First-principles data

aqueous cleavage of the Si-O bond of Si(OH)2-O in the ring Si(OH)2O(Si(OH)2O) (a cluster model of strained SiO2) by HF, 3 further explicit waters, etchant at 1 mol/L, associative path by ωB97M-V/SMD//B3LYP-D4 (remark: this method missed its lab check) => gas-phase electronic energy component of the Gibbs free energy of activation at 25 °C -29.3 kJ mol⁻¹, implicit-solvent correction to the activation free energy at 25 °C -6.4 kJ mol⁻¹, zero-point component ΔE_ZPE of the Gibbs activation energy at 25 °C 6.7 kJ mol⁻¹, thermal enthalpy contribution to ΔG‡ at 25 °C -2.6 kJ mol⁻¹, −TΔS contribution to ΔG‡ at 25 °C 56.7 kJ mol⁻¹
Si–N bond cleavage in Si(CH3)(NH2)2-NHSiH3 (a cluster model of SiCN) by OH⁻ in aqueous solution, 3 further explicit waters, etchant at 1 mol/L, associative path by ωB97M-V/SMD//B3LYP-D4 (remark: this method missed its lab check; ωB97M-V's Si-N barriers are far below those from measured etch rates) => gas-phase electronic energy component of the Gibbs free energy of activation at 25 °C -23.8 kJ mol⁻¹, implicit-solvent correction to the activation free energy at 25 °C 24.4 kJ mol⁻¹, zero-point component ΔE_ZPE of the Gibbs activation energy at 25 °C 12.3 kJ mol⁻¹, thermal enthalpy contribution to ΔG‡ at 25 °C -6.1 kJ mol⁻¹, −TΔS contribution to ΔG‡ at 25 °C 66.9 kJ mol⁻¹
rupture of the Si–O bond of the HSQ model compound SiH2(OSiH3)–OSiH3 by the OH⁻ anion in aqueous media, 3 further explicit waters, etchant at 1 mol/L, associative path by ωB97M-V/SMD//B3LYP-D4 (remark: this method missed its lab check) => gas-phase electronic energy component of the Gibbs free energy of activation at 25 °C -79.8 kJ mol⁻¹, implicit-solvent correction to the activation free energy at 25 °C 55.8 kJ mol⁻¹, zero-point component ΔE_ZPE of the Gibbs activation energy at 25 °C 7.8 kJ mol⁻¹, thermal enthalpy contribution to ΔG‡ at 25 °C -3.1 kJ mol⁻¹, −TΔS contribution to ΔG‡ at 25 °C 59.4 kJ mol⁻¹
aqueous-phase scission of the aluminum–antimony bond in Al(OH)2(H2O)-SbH2 (a molecular model for AlSb) by HF, 3 further explicit waters, etchant at 1 mol/L, a path on which the metal first binds the new group by ωB97M-V/SMD//B3LYP-D4 (remark: this method missed its lab check; the metal has fewer neighbors than in many solids, so may react far more easily than its film; the metal may hold too few waters; ωB97M-V's barriers on metals are below measured ones) => gas-phase electronic energy component of the Gibbs free energy of activation at 25 °C 68.0 kJ mol⁻¹, implicit-solvent correction to the activation free energy at 25 °C -40.0 kJ mol⁻¹, zero-point component ΔE_ZPE of the Gibbs activation energy at 25 °C 2.1 kJ mol⁻¹, thermal enthalpy contribution to ΔG‡ at 25 °C -0.1 kJ mol⁻¹, −TΔS contribution to ΔG‡ at 25 °C 1.7 kJ mol⁻¹
aqueous cleavage of the As-O bond of As(OH)2-OAs(OH)2 (a cluster model of the native oxide of a III-V compound of As) by water, 3 further explicit waters, in pure water, associative path by ωB97M-V/SMD//B3LYP-D4 (remark: this method missed its lab check) => gas-phase electronic energy component of the Gibbs free energy of activation at 25 °C 33.0 kJ mol⁻¹, implicit-solvent correction to the activation free energy at 25 °C 6.5 kJ mol⁻¹, zero-point component ΔE_ZPE of the Gibbs activation energy at 25 °C 3.8 kJ mol⁻¹, thermal enthalpy contribution to ΔG‡ at 25 °C 3.0 kJ mol⁻¹, −TΔS contribution to ΔG‡ at 25 °C 36.7 kJ mol⁻¹
aqueous cleavage of the B-N bond of B(OH)2-NHB(NH2)2 (a cluster model of boron nitride) by acid hydrolysis with H3O⁺, 3 further explicit waters, etchant at 1 mol/L, associative path by ωB97M-V/SMD//B3LYP-D4 (remark: this method missed its lab check) => gas-phase electronic energy component of the Gibbs free energy of activation at 25 °C 11.6 kJ mol⁻¹, implicit-solvent correction to the activation free energy at 25 °C 35.7 kJ mol⁻¹, zero-point component ΔE_ZPE of the Gibbs activation energy at 25 °C -4.6 kJ mol⁻¹, thermal enthalpy contribution to ΔG‡ at 25 °C -1.4 kJ mol⁻¹, −TΔS contribution to ΔG‡ at 25 °C 2.5 kJ mol⁻¹
the aqueous cleavage of the Si-C bond of Si(CH2SiH3)F2-CH2SiH3 (a cluster model of SiC or SiCO) by water, 3 further explicit waters, in pure water, direct path with no adduct by ωB97M-V/SMD//B3LYP-D4 (remark: this method missed its lab check) => gas-phase electronic energy component of the Gibbs free energy of activation at 25 °C 148.5 kJ mol⁻¹, implicit-solvent correction to the activation free energy at 25 °C -26.1 kJ mol⁻¹, zero-point component ΔE_ZPE of the Gibbs activation energy at 25 °C -1.3 kJ mol⁻¹, thermal enthalpy contribution to ΔG‡ at 25 °C -2.9 kJ mol⁻¹, −TΔS contribution to ΔG‡ at 25 °C 52.0 kJ mol⁻¹
Ga–As bond scission in GaCl2(H2O)-AsH2, a molecular model of GaAs, via acidic hydrolysis with H3O⁺ in water, 3 further explicit waters, etchant at 1 mol/L, hydrolysis by ωB97M-V/SMD//B3LYP-D4 (remark: this method missed its lab check; the metal has fewer neighbors than in many solids, so may react far more easily than its film; the metal may hold too few waters; ωB97M-V's barriers on metals are below measured ones) => gas-phase electronic energy component of the Gibbs free energy of activation at 25 °C 5.4 kJ mol⁻¹, implicit-solvent correction to the activation free energy at 25 °C 2.4 kJ mol⁻¹, zero-point component ΔE_ZPE of the Gibbs activation energy at 25 °C -1.0 kJ mol⁻¹, thermal enthalpy contribution to ΔG‡ at 25 °C -4.1 kJ mol⁻¹, −TΔS contribution to ΔG‡ at 25 °C 63.9 kJ mol⁻¹
the aqueous oxidation of the Ge-Si bond of GeHF2-SiH3 (a cluster model of SiGe) by HO2⁻, 3 further explicit waters, etchant at 1 mol/L, multistep oxidation by ωB97M-V/SMD//B3LYP-D4 (remark: this method missed its lab check; ωB97M-V's barriers for Ge and SiGe are far above those from measured etch rates) => gas-phase electronic energy component of the Gibbs free energy of activation at 25 °C 25.0 kJ mol⁻¹, implicit-solvent correction to the activation free energy at 25 °C 32.8 kJ mol⁻¹, zero-point component ΔE_ZPE of the Gibbs activation energy at 25 °C -1.9 kJ mol⁻¹, thermal enthalpy contribution to ΔG‡ at 25 °C -2.2 kJ mol⁻¹, −TΔS contribution to ΔG‡ at 25 °C 6.0 kJ mol⁻¹
aqueous cleavage of the Si-O bond of Si(CH3)(OCH3)(CH2OC(O)(C(CH3)(=CH2)))-OCH3 by OH⁻, 3 further explicit waters, etchant at 1 mol/L, associative path by ωB97M-V/SMD//B3LYP-D4 (remark: this method missed its lab check) => gas-phase electronic energy component of the Gibbs free energy of activation at 25 °C -61.1 kJ mol⁻¹, implicit-solvent correction to the activation free energy at 25 °C 46.7 kJ mol⁻¹, zero-point component ΔE_ZPE of the Gibbs activation energy at 25 °C 10.2 kJ mol⁻¹, thermal enthalpy contribution to ΔG‡ at 25 °C -2.7 kJ mol⁻¹, −TΔS contribution to ΔG‡ at 25 °C 61.8 kJ mol⁻¹
oxidation by H2O2 in water of the Ge–Si bond in SiGe under native oxide (modeled as a Ge(OSiH3)(SiH3)2-SiH3 cluster), 3 further explicit waters, etchant at 1 mol/L, multistep oxidation by ωB97M-V/SMD//B3LYP-D4 (remark: this method missed its lab check; ωB97M-V's barriers for Ge and SiGe are far above those from measured etch rates) => gas-phase electronic energy component of the Gibbs free energy of activation at 25 °C -6.5 kJ mol⁻¹, implicit-solvent correction to the activation free energy at 25 °C 42.2 kJ mol⁻¹, zero-point component ΔE_ZPE of the Gibbs activation energy at 25 °C 6.1 kJ mol⁻¹, thermal enthalpy contribution to ΔG‡ at 25 °C -4.5 kJ mol⁻¹, −TΔS contribution to ΔG‡ at 25 °C 63.4 kJ mol⁻¹
HF2⁻-induced splitting of the Si–Si linkage in Si(SiH3)(OH)2-SiH3 (a molecular model of silicon) in water with NH4⁺ present, 3 further explicit waters, etchant at 1 mol/L, its parts already together, associative path by ωB97M-V/SMD//B3LYP-D4 (remark: this method missed its lab check) => gas-phase electronic energy component of the Gibbs free energy of activation at 25 °C 32.1 kJ mol⁻¹, implicit-solvent correction to the activation free energy at 25 °C -32.2 kJ mol⁻¹, zero-point component ΔE_ZPE of the Gibbs activation energy at 25 °C 3.2 kJ mol⁻¹, thermal enthalpy contribution to ΔG‡ at 25 °C 0.3 kJ mol⁻¹, −TΔS contribution to ΔG‡ at 25 °C 50.5 kJ mol⁻¹
aqueous-phase rupture of the Sn–O linkage by HCl in a tin-oxo photoresist modeled as the cluster Sn(OH)3-OSn(OH)2CH3, 3 further explicit waters, etchant at 1 mol/L, its parts already together, a path on which the metal first binds the new group by ωB97M-V/SMD//B3LYP-D4 (remark: this method missed its lab check; the metal has fewer neighbors than in many solids, so may react far more easily than its film; the metal may hold too few waters; ωB97M-V's barriers on metals are below measured ones; forms with a further bridge, which can be much lower, were left out) => gas-phase electronic energy component of the Gibbs free energy of activation at 25 °C 13.1 kJ mol⁻¹, implicit-solvent correction to the activation free energy at 25 °C 20.6 kJ mol⁻¹, zero-point component ΔE_ZPE of the Gibbs activation energy at 25 °C -2.0 kJ mol⁻¹, thermal enthalpy contribution to ΔG‡ at 25 °C -1.4 kJ mol⁻¹, −TΔS contribution to ΔG‡ at 25 °C 1.8 kJ mol⁻¹
breaking of the Si–O bond in the SiO2 model compound Si(OSiH3)3-OH by HF combined with HCl under aqueous conditions, 3 further explicit waters, etchant at 1 mol/L, its parts already together, associative path by ωB97M-V/SMD//B3LYP-D4 (remark: this method missed its lab check) => gas-phase electronic energy component of the Gibbs free energy of activation at 25 °C -57.4 kJ mol⁻¹, implicit-solvent correction to the activation free energy at 25 °C 37.0 kJ mol⁻¹, zero-point component ΔE_ZPE of the Gibbs activation energy at 25 °C 19.2 kJ mol⁻¹, thermal enthalpy contribution to ΔG‡ at 25 °C -4.4 kJ mol⁻¹, −TΔS contribution to ΔG‡ at 25 °C 69.0 kJ mol⁻¹
Ta–O bond scission in TaO(OH)2-OTaO(OH)2, a molecular model of Ta2O5, via acidic hydrolysis with H3O⁺ in water, 3 further explicit waters, etchant at 1 mol/L, hydrolysis by ωB97M-V/SMD//B3LYP-D4 (remark: this method missed its lab check; the metal has fewer neighbors than in many solids, so may react far more easily than its film; the metal may hold too few waters; ωB97M-V's barriers on metals are below measured ones; forms with a further bridge, which can be much lower, were left out) => gas-phase electronic energy component of the Gibbs free energy of activation at 25 °C 120.4 kJ mol⁻¹, implicit-solvent correction to the activation free energy at 25 °C -43.1 kJ mol⁻¹, zero-point component ΔE_ZPE of the Gibbs activation energy at 25 °C -1.3 kJ mol⁻¹, thermal enthalpy contribution to ΔG‡ at 25 °C -2.8 kJ mol⁻¹, −TΔS contribution to ΔG‡ at 25 °C 4.6 kJ mol⁻¹
aqueous cleavage of the Si-N bond of Si(NH2)3-NHSiH3 (a cluster model of silicon nitride) by water (helped by NH4⁺), 3 further explicit waters, etchant at 1 mol/L, associative path by ωB97M-V/SMD//B3LYP-D4 (remark: this method missed its lab check; probably overstates the barrier, as another protonated group would leave first; ωB97M-V's Si-N barriers are far below those from measured etch rates) => gas-phase electronic energy component of the Gibbs free energy of activation at 25 °C 95.2 kJ mol⁻¹, implicit-solvent correction to the activation free energy at 25 °C -30.2 kJ mol⁻¹, zero-point component ΔE_ZPE of the Gibbs activation energy at 25 °C -14.3 kJ mol⁻¹, thermal enthalpy contribution to ΔG‡ at 25 °C 0.2 kJ mol⁻¹, −TΔS contribution to ΔG‡ at 25 °C -1.3 kJ mol⁻¹
cleavage of the Si–Si bond in the Si cluster model Si(OH)2F-SiH3 by aqueous OH⁻, 3 further explicit waters, etchant at 1 mol/L, associative path by ωB97M-V/SMD//B3LYP-D4 (remark: this method missed its lab check) => gas-phase electronic energy component of the Gibbs free energy of activation at 25 °C 45.7 kJ mol⁻¹, implicit-solvent correction to the activation free energy at 25 °C 3.7 kJ mol⁻¹, zero-point component ΔE_ZPE of the Gibbs activation energy at 25 °C -5.2 kJ mol⁻¹, thermal enthalpy contribution to ΔG‡ at 25 °C -3.0 kJ mol⁻¹, −TΔS contribution to ΔG‡ at 25 °C 5.7 kJ mol⁻¹
aqueous Si–O bond cleavage by H2O, assisted by H3PO4, in the low-k organosilicate model cluster Si(CH3)(OH)2-OSiH3, 3 further explicit waters, etchant at 1 mol/L, associative path by ωB97M-V/SMD//B3LYP-D4 (remark: this method missed its lab check) => gas-phase electronic energy component of the Gibbs free energy of activation at 25 °C 42.5 kJ mol⁻¹, implicit-solvent correction to the activation free energy at 25 °C -1.6 kJ mol⁻¹, zero-point component ΔE_ZPE of the Gibbs activation energy at 25 °C 0.4 kJ mol⁻¹, thermal enthalpy contribution to ΔG‡ at 25 °C 0.4 kJ mol⁻¹, −TΔS contribution to ΔG‡ at 25 °C 52.5 kJ mol⁻¹
acid hydrolysis of the Si–O bond in Si(OH)3-OPO(OH)2 (a cluster model of phosphosilicate glass) by H3O⁺ in aqueous solution, 3 further explicit waters, etchant at 1 mol/L, associative path by ωB97M-V/SMD//B3LYP-D4 (remark: this method missed its lab check; probably too high, as the hydronium must stay beside the bond) => gas-phase electronic energy component of the Gibbs free energy of activation at 25 °C -64.4 kJ mol⁻¹, implicit-solvent correction to the activation free energy at 25 °C 44.2 kJ mol⁻¹, zero-point component ΔE_ZPE of the Gibbs activation energy at 25 °C 15.6 kJ mol⁻¹, thermal enthalpy contribution to ΔG‡ at 25 °C -9.6 kJ mol⁻¹, −TΔS contribution to ΔG‡ at 25 °C 73.4 kJ mol⁻¹
Si–Br bond cleavage in SiH3-Br by HF in aqueous solution, 3 further explicit waters, etchant at 1 mol/L, associative path by ωB97M-V/SMD//B3LYP-D4 (remark: this method missed its lab check) => gas-phase electronic energy component of the Gibbs free energy of activation at 25 °C -2.6 kJ mol⁻¹, implicit-solvent correction to the activation free energy at 25 °C -13.0 kJ mol⁻¹, zero-point component ΔE_ZPE of the Gibbs activation energy at 25 °C 1.0 kJ mol⁻¹, thermal enthalpy contribution to ΔG‡ at 25 °C 1.8 kJ mol⁻¹, −TΔS contribution to ΔG‡ at 25 °C 38.6 kJ mol⁻¹
OH⁻-mediated Si–N bond breaking in the Si(NHSiH3)(NH2)2-NH2 cluster model of silicon nitride in water, 3 further explicit waters, etchant at 1 mol/L, associative path by ωB97M-V/SMD//B3LYP-D4 (remark: this method missed its lab check; ωB97M-V's Si-N barriers are far below those from measured etch rates) => gas-phase electronic energy component of the Gibbs free energy of activation at 25 °C -51.1 kJ mol⁻¹, implicit-solvent correction to the activation free energy at 25 °C 44.2 kJ mol⁻¹, zero-point component ΔE_ZPE of the Gibbs activation energy at 25 °C 11.7 kJ mol⁻¹, thermal enthalpy contribution to ΔG‡ at 25 °C -2.6 kJ mol⁻¹, −TΔS contribution to ΔG‡ at 25 °C 58.9 kJ mol⁻¹